Calculated properties

barium strontium hafnium oxide BaSrHf2O6 in Fm-3m by rev-vdW-DF2 (remark: doubtful: it includes the strain energy of another functional's geometry) → energy per atom referenced to the P4/mmm-ordered phase with 33% unlike pairs 3.963 meV atom⁻¹